NH2 adsorbed on Rh(111) precovered with 2.5 Me-amd per nm² (1.57 nm² cell, Me-amd: N,N'-dimethylacetamidinate) was studied in rev-vdW-DF2 (remark: this method missed its lab check on clean surfaces; the clean surface's cell may differ in width), where its adsorption energy relative to that on the clean surface (positive = destabilized) equals 0.14 eV.
H2O(ads) on Ir(111) precovered with cyclopentadienyl (Cp) groups at 1.9 per nm² (1.61 nm² surface supercell) was studied in rev-vdW-DF2 (remark: this method missed its lab check on clean surfaces; the layer rearranges into a lower form than its reference; the clean surface's cell may differ in width; it binds differently on the clean surface), where its adsorption energy relative to that on the clean surface (positive = destabilized) equals 0.13 eV.
Within rev-vdW-DF2, CH3CH2O adsorbed on Ru(0001) precovered with 1.9 (MeCp) per nm² (1.59 nm² cell) (remark: this method missed its lab check on clean surfaces; the clean surface's cell may differ in width) is found to have an adsorption energy relative to that on the clean surface (positive = destabilized) of 0.11 eV.
adsorbed MoOF4 on Mo(110) with preadsorbed F at 10.7 atoms/nm² (1.12 nm² surface supercell) was studied in RPBE//rev-vdW-DF2 (remark: the same calculation in rev-vdW-DF2 missed its lab check on clean surfaces; the layer rearranges into a higher form than its reference, and a lower one may exist; an adsorbed state may be short-lived; it may split as it lands; the layer has a lower arrangement that the search missed), where its adsorption energy relative to that on the clean surface (positive = destabilized) equals 1.47 eV.
SiHCl3 adsorbed on the Si-terminated Mo3Si(110) surface pre-covered by 16.3 O nm⁻² (1.35 nm² surface supercell) was studied in r2SCAN+rVV10//rev-vdW-DF2 (remark: the same calculation in rev-vdW-DF2 missed its lab check on clean surfaces; the surface itself rearranges; the layer rearranges into a lower form than its reference; the search may have missed a lower arrangement of the layer; may include a further rebuilding of the surface; it binds differently on the clean surface), where its adsorption energy relative to that on the clean surface (positive = destabilized) equals 0.06 eV.
Within RPBE//rev-vdW-DF2, Al(CH3)2 adsorbed on the Al-terminated RuAl(100) surface pre-covered by 13.0 F nm⁻² (1.07 nm² surface supercell) (remark: the same calculation in rev-vdW-DF2 missed its lab check on clean surfaces; the surface itself rearranges; it binds differently on the clean surface) is found to have an adsorption energy relative to that on the clean surface (positive = destabilized) of -1.86 eV.